We ran PET-MAD-S 1.6 (machine-learned potential) on Au5Pt (C2/m, monoclinic) (at 12 GPa) and found that its volume is 16.1 Å³ per atom.
When Al3As2Sb (P3m1, trigonal) is calculated with DFT (PBEsol), the elastic constant C13 is 34.53 GPa, the elastic constant C33 is 127.0 GPa, the elastic constant C44 is 30.39 GPa, the Poisson's ratio (Hill average) is 0.271, the Vickers hardness (empirical estimate) is 5.254 GPa and the longitudinal speed of sound in a polycrystal is 5.320 km/s.
We ran DFT (PBEsol) on Ca2C3 (C2/m, monoclinic) and found that its lowest optical phonon at the zone centre (negative if imaginary) is 158.6 cm⁻¹.
We ran optB86b-vdW on MoHfB4 (Immm, orthorhombic) and found that its theoretical band gap is 0.00 eV.
When Li6AsBi (P-6m2, hexagonal) is calculated with DFT (PBEsol), the volume is 18.1 Å³ per atom.
When In4NSb2As (Pm, monoclinic) is calculated with r2SCAN+D3(BJ)-ATM+SOC, the formation energy is -0.08 eV per atom.
When ZrSr2O4 (Pbam, orthorhombic) is calculated with hybrid DFT (HSE06), the theoretical smallest direct gap is 5.112 eV.
When GaRh2Ta (I4/mmm, tetragonal) is calculated with DFT (PBEsol), the Poisson's ratio (Hill average) is 0.352, the longitudinal speed of sound in a polycrystal is 5.195 km/s, the transverse speed of sound in a polycrystal is 2.483 km/s and the elastic Debye temperature is 341.2 K.